Compound; System; Theory; Remark; Zn 1s binding energy shift in the initial-state approximation, relative to the Zn mean in the pristine film [eV]; Zn 1s binding energy shift without final-state effects, relative to the same atom in the absence of the defect [eV]
non-crystalline InGaZnO₄ formed by cooling at 3 kelvin per picosecond; "Zn atom (bonded to 4 O; to 5 O without the defect; 2.45 Å from the defect) at interstitial H (charge -1; as H on metal; nearest metals In at 1.7 Å, Zn at 2.5 Å, Ga at 2.7 Å, Ga at 2.7 Å and Ga at 3.6 Å)"; DFT (r2SCAN); "not checked against measurements; a learned potential made the glass; usually not the lowest form at this charge; includes a lasting rearrangement of the glass; without the cell's charged background, about 0.2 eV higher per unit of positive charge; with the core hole its sign may differ"; 0.08; 0.26